Simulation summary

Crystal & Space group & Case & Method & Remark & Result \\
\hline
gas-phase reaction GaH3(thf) → GaH3 + THF & - & thf: tetrahydrofuran & a collision-limit estimate on r2SCAN-D4//PBE0-D3(BJ) & not checked against measurements & log10 of the upper limit to the high-pressure-limit rate constant (s⁻¹) at 200 °C 8.7; log10 of the upper limit to the high-pressure-limit rate constant (s⁻¹) at 300 °C 10.1; log10 of the upper limit to the high-pressure-limit rate constant (s⁻¹) at 400 °C 11.0 \\
inward diffusion of B at the Al-terminated θ-CuAl2(001) surface & - & 1.4 B atoms/nm², from its most stable site on the surface to that up to 2.15 Å deep & RPBE on rescaled rev-vdW-DF2 geometries & not checked against measurements & zero-point-exclusive overall barrier height 1.00 eV \\
gaseous ZrF3Cl & - & name: chlorotrifluorozirconium & binary-encounter-Bethe (BEB) theory on Hartree-Fock orbitals with an ωB97M-V threshold & not checked against measurements; Hartree-Fock's electronic state may differ from DFT's & total electron-impact ionization cross section at 15 eV 0.470 Å²; total electron-impact ionization cross section at 20 eV 1.83 Å²; total electron-impact ionization cross section at 30 eV 4.64 Å²; total electron-impact ionization cross section at 50 eV 7.40 Å²; total electron-impact ionization cross section at 70 eV 8.47 Å²; total electron-impact ionization cross section at 100 eV 8.82 Å² \\
aqueous cleavage of the Ga-N bond of Ga(OH)2(H2O)-NHGa(OH)2(H2O) (a cluster model of GaN) by H2O2 (keeping its O-O bond) & - & 1 M etchant, 3 more waters treated explicitly, bond from the metal to the incoming group forms first & ωB97M-V/SMD//B3LYP-D4 & this method missed its lab check; includes the metal's uptake of water; the metal may hold too few waters; forms with a further bridge, which can be much lower, were left out & relative electronic energy of the pre-reactive complex (separated reactants set to zero) -76.9 kJ/mol; ΔE$_{el}$(separated reactants → TS1, Ga–O formation + H transfer) -30.6 kJ/mol; electronic energy of the intermediate (bond intact, new non-water ligand on the metal) relative to separated reactants -71.1 kJ/mol; ΔE$_{elec}$ of the Ga–N bond-breaking transition state TS2 vs. separated reactants -4.7 kJ/mol; ΔE$_{el}$(separated reactants → product complex) -76.7 kJ/mol \\
Ni/Si-terminated NiSi(111) with one Ni atom 1.7 Å below the surface replaced by O & - & axis convention b < a < c, O relaxes away from the substitutional site & rev-vdW-DF2 & metastable, as the impurity lies lower away from the site & vertical position of O above the clean surface's outermost atoms -0.14 Å; O off-centering distance 1.90 Å; nearest-neighbor O–Si distance 1.70 Å; O Bader charge -1.53 e; maximal displacement magnitude among host atoms 0.31 Å \\
bare Cu(111) & - & C atom (bonded to O and W; one of 4 alike) of intact adsorbed W(CO)6, coverage 1.14 per nm² & RPBE ΔSCF on r2SCAN+rVV10 geometries & its lab check passed, but had no case like this; at best metastable, as a reacted form is lower & C 1s BE (vs. E$_F$, one-point calibration to experiment) 286.10 eV \\
wurtzite Al$_{0.75}$Sc$_{0.25}$N with substitutional Si (2.08% of cations) and substitutional C (2.08% of anions) & - & fully relaxed Al$_{35}$Sc$_{12}$SiCN$_{47}$ supercell, one special quasi-random structure & PBEsol & the same calculation in r2SCAN+rVV10 missed its lab check & square of the thickness-mode electromechanical coupling factor k$_t$ 18.9 % \\
gas-phase ligand-exchange reaction SiH2Cl2 + AlCl3 → SiHCl3 + AlHCl2 & - & - & PW6B95-D3(BJ)//ωB97X-D3(BJ) & not checked against measurements & enthalpy barrier at 298 K with respect to the free reactants on the singlet potential energy surface 55.7 kJ/mol \\
Ga-substituted Ge (Fd-3m, dopant site fraction 3.12%, dopant density 1.4×10²¹ cm⁻³) & - & non-SOC calculation, ordered array of neutral impurities, host at its undoped r2SCAN lattice constants, conduction band edge defined at L & LAK on r2SCAN geometries & not checked against measurements & zone-folding-corrected Fermi velocity ratio v$_F$(doped)/v$_F$(undoped band) 1.01; unfolded spectral weight at the Fermi wave vector k$_F$ 91 %; projection of the band onto Ga atoms at the Fermi surface 5.5 %; percentage contribution of the replaced atom to the undoped band at the Fermi level 3.1 % \\
gas-phase abstraction from MoO$_2$Br$_2$ by SiCl$_3$ to form MoO$_2$Br and SiBrCl$_3$ & - & - & ωB97X-D3(BJ) & - & bond length r(Mo–Br) (reactant 1, reacting bond) 2.38 Å; Mayer bond index for the Mo-Br bond that reacts in the first reactant 1.03; Hirshfeld partial charge on the Mo atom of the first reactant 0.83 e \\
otherwise H-covered 4H-SiC(000-1) with bilayer steps & - & reaction PH3(g) → PH2* + H* (dissociative adsorption) at two neighbouring atoms of a step's edge (bare Si and bare Si), 2.62 nm² cell & ωB97M-V//r2SCAN+rVV10 & r2SCAN+rVV10 missed its lab check on barriers; a barrierless path may exist; a spin crossing wasn't calculated & transition-state energy relative to the adsorbed state 0.03 eV; barrier for the reverse reaction 2.94 eV \\
amorphous 3:1:2 indium-gallium-zinc oxide & - & O atom (bonded to 2 In and 1 Zn; 3.52 Å from the defect) at an O vacancy (charge +2; the missing O was bonded to 1 In and 3 Zn; nearest metals Zn at 2.2 Å, In at 2.3 Å, Zn at 2.5 Å, Zn at 2.5 Å and Zn at 3.4 Å) & LAK on r2SCAN geometries & such values missed their lab check; a learned potential made the glass & ¹⁷O quadrupolar coupling constant C_Q 5.11 MHz \\
α-Al$_2$O$_3$ & R-3c & substitutional chromium on the aluminum site (Cr$_\text{Al}$), total magnetization (μB): 2 for q = +1, 3 for q = 0 & DD-r2SCAN + one-dimensional multiphonon theory with HSE06 coupling & such values missed their lab check badly, and real capture can be far faster & direct multiphonon hole capture cross-section at 300 K, charge state 0 3.3e-17 cm² \\
amorphous SiO2 with 4.1 OH per nm² & - & reaction [C2H3O2]* + WF6 → F* + [C2H3O2]WF5 at a full inhibitor layer of acetic acid (bound by AcOH + OH* → C2H3O2* + H2O; 3.4 per nm²), less one molecule per cell,, 1.45 nm² cell, gas at 10 Pa & transition-state theory on HSE06-D3(BJ)//r2SCAN+rVV10 & not checked against measurements; an unconfirmed saddle; one patch of a glass that a learned potential made; the slab has a lower form; with estimated vibrations & log10 of the site-normalised net rate (s⁻¹) at 250 °C, parallel reactions not considered -7.7; log10 of the site-normalised net rate (s⁻¹) at 400 °C, parallel reactions not considered -6.5; log10 of the site-normalised net rate (s⁻¹) at 550 °C, parallel reactions not considered -5.6 \\
electron-impact fragmentation of GeH$_2$(NH$_3$) gas into the anion GeH$_2$⁻ and the cation NH$_3$⁺ & - & - & PBE0-D3(BJ)//ωB97X-D3(BJ) & not checked against measurements & thermodynamic threshold energy at 0 K 9.83 eV \\
β-Si3N4 & P63/m & C on Si's site next to interstitial H, net spin 1 μB at charge 0 and 0 μB at charge -1, in a metastable form at charge 0 & HSE06 & it has rearranged away from the named sites; one charge is never the lowest (negative U); such barriers missed their lab check, and real ones can be far lower & classical electron capture barrier at charge 0 from the configuration coordinate diagram 2.34 eV; non-radiative hole-capture barrier by Marcus theory, starting from charge state -1 0.19 eV \\
beta-Ga$_2$O$_3$ (C2/m) containing 1.6×10²¹ molybdenum atoms per cubic centimeter in place of 4.17% of its gallium atoms & - & uncharged dopants in a regular array, each next to 6 oxygen atoms, r2SCAN lattice as before doping, SOC ignored & HSE06 on r2SCAN geometries & not checked against measurements & projection of the CBM state onto Mo 0.9 %; E$_c$(minority spin) − E$_c$(majority spin) 0.021 eV \\
Ru(0001) with a terrace F density of 4.0 per nm² & - & etch step *RuO2F + *F → RuO2F2(g) (the Ru is an adatom, and takes F from the terrace), in-plane supercell area: 1.01 nm2 & r2SCAN+rVV10 & - & ZPE correction to the reaction energy toward the non-interacting products 0.00 eV \\
T-phase (P42/nmc) ZrO$_2$ (112) film with 8 layers of metal ions and vacuum on both sides & - & 3 adsorbed H$_2$O per face per 37 Å² surface unit cell, indices based on a 3.6 × 3.6 × 5.2 Å unit cell & one-shot HSE06 on r2SCAN+rVV10 orbitals and geometries & not checked against measurements & bulk energy difference ΔE, parent phase minus monoclinic (P21/c) phase 96.6 meV per cation \\
aqueous-phase scission of the titanium–oxygen bond in Ti(OH)$_2$F-OTi(OH)$_3$ (a molecular model for TiO$_2$) by H$_3$PO$_4$ & - & 3 additional explicit waters, etchant concentration 1 mol L⁻¹, via initial coordination of the entering ligand to the metal, not the lowest route located & r2SCAN-D4/SMD//B3LYP-D4 & this method missed its lab check; rough, as a constrained structure stands in for a saddle; the metal has fewer neighbors than in many solids, so may react far more easily than its film; the metal may hold too few waters; ωB97M-V's barriers on metals are below measured ones; forms with a further bridge, which can be much lower, were left out & largest free energy barrier at 25 °C measured from the reactants or any preceding minimum 55.4 kJ/mol \\
Nb$_2$N & P-31m & interstitial tungsten (W$_\text{i}$) diffusion & r²SCAN & not checked against measurements; a lower, disordered structure isn't counted; a lower path may be missing & migration energy in the (001) plane 1.27 eV; E$_m$ (3D), upper bound 1.44 eV; transition-state solution energy of W, highest saddle, vs. elemental bulk W 8.85 eV \\
amorphous 5:1:6 indium-gallium-zinc oxide & - & O atom (neighbours Zn at 2.05 Å (which has 4 O), In at 2.08 Å (5 O), In at 2.17 Å (6 O), In at 2.18 Å (6 O)), sample 1, generated by quenching, no defect introduced & r²SCAN & not checked against measurements; a learned potential made the glass & initial-state contribution to the O 1s binding energy shift from the average over O atoms in the defect-free film 0.00 eV \\
BeTe & F-43m & twin lamella three spacings thick on (111), both faces together, repeated every 59 Å & TASK on r2SCAN geometries & not checked against measurements & calculated bandgap of the fault-free crystal 3.165 eV \\
AlN in the flat-layer P6_3/mmc-type hexagonal structure (planarity imposed), 16.7% of cation sites occupied by In & - & on a wurtzite-phase (0001) template at -1% epitaxial strain, single quasirandom Al$_{40}$In$_8$N$_{48}$ supercell & HSE06 on r2SCAN+rVV10 geometries & not checked against measurements & valence band maximum relative to that of the wurtzite film, aligned at the anions 0.98 eV; conduction band offset (this phase's CBM minus the wurtzite film's, aligned on the anions) 0.48 eV \\